DFT results

Within HSE, Cu2 Mg1 S1 Te3 Ti1 in Cm is found to have a unit-cell parameter a of 8.520 angstrom, a lattice parameter b of 8.466 angstrom, a c-axis length of 7.168 angstrom, a crystallographic density D_x of 4.852 g/cm³, an average nearest-neighbour interatomic distance of 2.438 angstrom and a mean interatomic distance between titanium and its 4 nearest neighbouring atoms of 2.528 angstrom.
Mo2 Nb1 Se8 Ta1 in Cm was studied in DFT-LDA (remark: doubtful: it includes the strain energy of another functional's geometry), where its ΔE_mix vs. C2/m TaMoSe4 and C2/m NbMoSe4 equals 0.081 meV per atom.
Within vdW-DF2, Au substituting for Cu (site 2 of 3) in AgCu7 in Fmmm (1 in 28) (remark: doubtful: it includes the strain energy of another functional's geometry) is found to have a substitution energy of -0.06 eV.
A neutral missing O atom (site 1 of 8) in Ge2 O8 Ti1 Zr1 in Cm (periodic cell with 36 atoms) was studied in HSE, where its calculated widest band gap in the vicinity of the Fermi level equals 2.910 eV and its calculated gap between the highest occupied and lowest unoccupied levels equals 2.910 eV.